| Formula | Method | Remark | Formation energy [eV per atom] | experimental value |
|---|---|---|---|---|
| Gd2S3-type yttrium oxide | mBEEF | doubtful: it includes the strain energy of another functional's geometry | -3.8 | Y2O3 (cubic, Ia-3): formation enthalpy -1905 kJ/mol, or -3.949 eV/atom (298 K) |